GaN (wurtzite), Be content 16.7% and Hf content 16.7% of cation sites, stress-free, Ga₃₂Be₈Hf₈N₄₈ SQS supercell, one configuration by r2SCAN+rVV10 => mean basal-plane Born effective charge of Ga (⊥ c) 2.68 e, average cc component of the Born effective charge tensor of Ga 2.79 e, mean basal-plane Born effective charge of Be (⊥ c) 1.87 e, average cc component of the Born effective charge tensor of Be 1.92 e, mean basal-plane Born effective charge of Hf (⊥ c) 3.58 e, average cc component of the Born effective charge tensor of Hf 4.31 e